Q: What does GGA-PBEsol give for MnFePtNi [Pmmm] (-1% biaxial strain in the (100) plane) (remark: not the ground state)?
A: The density of states within about 0.2 eV of the Fermi level is 1.152 states/eV per atom, the spin polarisation near the Fermi level is 25.92 %, the largest spin moment on one atom is 2.633 μB, the energy relative to the unstrained cell is 2.269 meV/atom and the mean in-plane stress, positive in tension is -2.936 GPa.

Q: What does SCAN give for AgLiCuS$_2$ [I$\bar{4}$m2]?
A: The density of states within about 0.2 eV of the Fermi level is 0.549 states/eV per atom.

Task: estimate the r²SCAN result for Hf$_3$Nb$_2$C$_5$ [R$\bar{3}$m] (at 2.5 GPa).
Answer: density of states within about 0.2 eV of the Fermi level 0.275 states/eV per atom

Task: estimate the GGA-PBE result for Ti2NbN3 [P-3m1] (+1.2% biaxial strain in the (0001) plane).
Answer: density of states within about 0.2 eV of the Fermi level 0.485 states/eV per atom and mean in-plane stress, positive in tension 4.977 GPa